Compound, Case, Functional, Remark, ⁶⁷Zn quadrupole coupling C_Q (eQV_zz/h) [MHz], Asymmetry η_Q of the quadrupole coupling tensor
amorphous InGaZnO4 of low density (5.24 g/cm³), "Zn atom (bonded to 3 O; 1.56 Å from the defect) at an O vacancy (charge 0; the missing O was bonded to 1 In and 2 Zn; nearest metals Zn at 1.6 Å, In at 1.8 Å, Zn at 2.1 Å, Zn at 3.8 Å and In at 4.0 Å)", r²SCAN, such values missed their lab check; a learned potential made the glass, 26.0, 0.51